Computed values

With rev-vdW-DF2//r2SCAN+rVV10, we obtain for the reaction MoO2Cl2 → MoO2Cl* + Cl* at a full inhibitor layer of bis(dimethylamino)dimethylsilane (bound by SiMe2(NMe2)2 → SiC6H17N2* + ½ H2; 1.9 per nm²) on bare Ru(0001) (1.57 nm² cell) (remark: not checked against measurements; the inhibitors move aside, over an unknown barrier; the top may be a constrained point on the way into the layer) an ETS − E(separated reactants) of -0.49 eV.